When Bi2 Li4 Ra1 (R-3m) is calculated with r2SCAN+rVV10 shifted to the HSE06 gap, the refractive index at 589 nm (E ⊥ c) is 3.95 and the refractive index n in the crystallographic c direction at λ = 589 nm is 4.22.
We ran r2SCAN+rVV10 shifted to the HSE06 gap on Cs2SeBr2F4 (I4/mmm) and found that its refractive index at 589 nm (E ⊥ c) is 1.78 and its refractive index n in the crystallographic c direction at λ = 589 nm is 5.17.
We ran r2SCAN shifted to the HSE06 gap on B2 Cs1 O6 Ta1 (Pmn21) and found that its n (E ∥ a, λ = 589 nm) is 1.77, its real part of the refractive index for E ∥ b at 589 nm is 1.80 and its refractive index n in the crystallographic c direction at λ = 589 nm is 1.79.
We ran r2SCAN+rVV10 shifted to the HSE06 gap on Cl5 Rb2 Se1 Ta1 (I4mm) and found that its refractive index at 589 nm (E ⊥ c) is 1.95 and its refractive index n in the crystallographic c direction at λ = 589 nm is 2.30.
We ran r2SCAN shifted to the HSE06 gap + SOC on I1 In1 O6 Pb1 (P312) and found that its refractive index at 589 nm (E ⊥ c) is 2.12 and its refractive index n in the crystallographic c direction at λ = 589 nm is 2.13.
When Ca2Al(OH)6Br·2H2O (P-1) is calculated with r2SCAN+rVV10 shifted to the HSE06 gap, the refractive index n at 38° from [010] (λ = 589 nm) is 1.57, the n (λ = 589 nm, E at 23° to c) is 1.60 and the refractive index for 589 nm light polarised at an angle of 3° to the a-axis is 1.62.
We ran r2SCAN shifted to the HSE06 gap on B1 Ba2 I1 O3 (P-3m1) and found that its refractive index at 589 nm (E ⊥ c) is 1.84 and its refractive index n in the crystallographic c direction at λ = 589 nm is 1.81.
When Cs3TlMg2Br8 (P-3m1) is calculated with r2SCAN+rVV10 shifted to the HSE06 gap, the refractive index at 589 nm (E ⊥ c) is 1.75 and the refractive index n in the crystallographic c direction at λ = 589 nm is 1.80.
We ran r2SCAN+rVV10 shifted to the HSE06 gap on Br2 Pt1 S6 (P-1) and found that its refractive index for 589 nm light polarised at an angle of 3° to the a-axis is 2.31, its n (λ = 589 nm, E at 24° to c) is 2.77 and its refractive index n at 49° from [010] (λ = 589 nm) is 2.91.
When Li5 Pa1 Se5 (C2/m) is calculated with r2SCAN shifted to the HSE06 gap, the refractive index for 589 nm light polarised at an angle of 26° to the a-axis is 2.57, the n (λ = 589 nm, E at 46° to c) is 2.63 and the real part of the refractive index for E ∥ b at 589 nm is 2.74.
When Al2 As3 K3 O12 (Pna21) is calculated with r2SCAN shifted to the HSE06 gap, the n (E ∥ a, λ = 589 nm) is 1.57, the real part of the refractive index for E ∥ b at 589 nm is 1.56 and the refractive index n in the crystallographic c direction at λ = 589 nm is 1.56.
We ran r2SCAN+rVV10 shifted to the HSE06 gap on Ce1 La1 Na2 Se4 (P2/m) and found that its refractive index along a* (λ = 589 nm) is 2.17, its real part of the refractive index for E ∥ b at 589 nm is 2.29 and its refractive index n in the crystallographic c direction at λ = 589 nm is 2.29.
We ran r2SCAN+rVV10 shifted to the HSE06 gap on Cl2 I4 Rb2 Th1 (C2/m) and found that its n (λ = 589 nm, E at 48° to c) is 1.90, its refractive index for 589 nm light polarised at an angle of 40° to the a-axis is 2.00 and its real part of the refractive index for E ∥ b at 589 nm is 2.03.
When Cs2 Na1 O4 V1 (P21/m) is calculated with r2SCAN shifted to the HSE06 gap, the real part of the refractive index for E ∥ b at 589 nm is 1.80, the refractive index for 589 nm light polarised at an angle of 8° to the a-axis is 1.81 and the principal refractive index at 589 nm (axis nearly normal to the ab plane) is 1.82.
We ran r2SCAN+rVV10 shifted to the HSE06 gap on Rb5CuP2 (R-3m) and found that its refractive index at 589 nm (E ⊥ c) is 2.64 and its refractive index n in the crystallographic c direction at λ = 589 nm is 3.19.
We ran r2SCAN+U shifted to the HSE06 gap on Cr4 Mn5 O12 (P-1) and found that its n (λ = 589 nm, E at 27° to c) is 2.17, its refractive index for 589 nm light polarised at an angle of 46° to the a-axis is 2.20 and its refractive index n at 21° from [010] (λ = 589 nm) is 2.25.